DFT results

compound; space group; system; theory; remark; result
TiV3In2; Amm2, No. 38; -; LDA; -; density of states N(E) averaged over approximately E_F ± 0.4 eV 1.148 states/eV per atom
Co3RhAs4P4; P1, No. 1; -; optPBE-vdW; doubtful; m_e* 0.56 m_0
Ca3Ni7Si2; R-3m; -; PBEsol; -; "stiffness matrix element C33 216.0 GPa; stiffness matrix element C44 55.88 GPa; isotropic Poisson ratio (VRH) 0.291; longitudinal acoustic velocity (polycrystalline average) 5.713 km s⁻¹; S-wave velocity of the polycrystalline material 3.103 km s⁻¹; Debye temperature from elastic constants 424.5 K"
MgHf2O5; Cmc21, No. 36; neutral oxygen-site vacancy (VO) (site 3 of 5), 32-atom cell, from the pure elements; HSE06; -; energy of formation 6.6 eV
ordered CdSe0.5Te0.5; P4/nmm, No. 129; (100) face, 8.3 Å film; PBEsol+D3(BJ); -; E_vac − E_CBM 3.9 eV
ordered MoSe1.5Te0.5; Pm, No. 6; -; r2SCAN+D3(BJ); -; density of states N(E) averaged over approximately E_F ± 0.4 eV 0.253 states/eV per atom
Mg2MnSe3; Imm2; (100) surface, 4.2 Å film; optPBE-vdW; "not the ground state; doubtful: it includes the strain energy of another functional's geometry"; surface energy 0.5 J m⁻²
MoPt3; Pmmm, No. 47; (110) face, 9.0 Å film; r2SCAN+SOC; -; calculated E_g 0.0 eV
ordered Mg0.25Hg0.5Zn0.25Te; R3m, No. 160; neutral antisite mercury on the zinc sublattice (HgZn), 32-atom cell; r²SCAN; -; "mean outward displacement of first-shell atoms from the defect site 0.133 angstrom; maximum change in position of a host atom 0.135 angstrom"
In2Ga2P3As; P1; neutral Ga vacancy (site 4 of 4), 32-atom cell; r²SCAN; -; largest on-site spin moment 0.387 μB
LiZrCoGe; F-43m, No. 216; neutral antisite cobalt on the lithium sublattice (CoLi), 32-atom cell, from the pure elements; r2SCAN+rVV10; -; energy of formation 0.8 eV
half-Heusler LiZnAs; -; (110) face, 12.5 Å film; r2SCAN+D3(BJ); -; ionization potential (IP) 4.1 eV
Ti4RhCo; P4/mmm, No. 123; -; LDA; -; net spin moment 0.0 μB/atom
InGa3Al8As12; Cm, No. 8; -; SCAN; doubtful: it includes the strain energy of another functional's geometry; enthalpy of mixing ΔH_mix from the Imm2 end members InAl2As3 and GaAl2As3 2.053 meV/atom
MgSbAs; Cmc21, No. 36; -; r²SCAN; -; volume per atom 25 A^3/atom
NaO2Br; P21/c, No. 14; (010) face, 5.7 Å film; r²SCAN; -; surface energy 0.2 J m⁻²
Pd2Ni; I4/mmm; -; HSE06; -; "density of states N(E) averaged over approximately E_F ± 0.2 eV 0.288 states/eV per atom; spin polarization P close to the Fermi level -34.03 %; largest on-site spin moment 1.322 μB"
Ta3VN4; P-6m2, No. 187; (11-20) face, 7.2 Å film; PBEsol; -; work function 4.3 eV
KCrSeTe; R3m, No. 160; (11-20) face, 5.9 Å film; r²SCAN; -; surface energy 0.5 J m⁻²
SrPd2GeP; I4mm, No. 107; neutral germanium-site vacancy (VGe), 25-atom cell, from the pure elements; r²SCAN; -; energy of formation 1.1 eV
InGa5Se5S; Cm, No. 8; two-dimensional crystal, 1 layer; r2SCAN+D3(BJ); -; ΔH_f -0.6 eV per atom
Pb2HgO2Cl2; C2/m, No. 12; (010) face, 9.7 Å film; r²SCAN; -; surface energy 0.4 J m⁻²
Nb3V4Sn2; P-3m1; (11-20) surface, 9.0 Å film; PBEsol; -; calculated E_g 0.0 eV
InAl2AsSb2; Imm2, No. 44; (010) face, 12.9 Å film; HISS; -; calculated E_g 1.5 eV
SiSe2; P21/c, No. 14; sulfur atom occupying a selenium lattice site (SSe) (site 3 of 4), 1 in 32; r2SCAN+D3(BJ); -; ΔE_sub -0.4 eV
ordered Hg0.25Zn0.75Te; R3m, No. 160; bromine atom occupying a tellurium lattice site (BrTe) (site 4 of 4), 1 in 16; r²SCAN; -; "lattice parameter a 4.406 angstrom; lattice constant c 43.51 angstrom; average distance from the impurity site to the 4 nearest atoms 2.792 angstrom; ΔV_atom/V_atom 0.861 %"
Sr2PbO4-type Cd2SnO4; -; germanium atom occupying a cadmium lattice site (GeCd), 25% Ge; HSE06; -; "lattice parameter a 5.815 angstrom; b 9.748 angstrom; lattice constant c 3.217 angstrom; average distance from the impurity site to the 6 nearest atoms 2.470 angstrom; ΔV_atom/V_atom 2.617 %"
1T-TiTe2; P-3m1; Co substituting for Ti, 1 in 9; r2SCAN+rVV10; -; ΔE_sub 2.6 eV
Zr4ZnGaC2; P-6m2, No. 187; (11-20) face, 8.2 Å film; HSE06; doubtful: it includes the strain energy of another functional's geometry; surface energy 2.0 J m⁻²
ordered CaCuAs0.5Sb0.5; P-6m2, No. 187; neutral copper-site vacancy (VCu) (next to 3 As), 24-atom cell, from the pure elements; MACE-MPA-0 (machine-learned potential); -; energy of formation 0.1 eV
ordered InTe0.25Se0.375S0.375; -; nitrogen atom occupying a selenium lattice site (NSe) (site 3 of 3) in a sheet, 1 in 6; HSEsol; doubtful; calculated widest band gap in the vicinity of the Fermi level 1.032 eV
Y2MnS4; Cmc21, No. 36; nitrogen atom occupying a sulfur lattice site (NS) (site 4 of 4), 1 in 16; r²SCAN; not the ground state; ΔE_sub 2.5 eV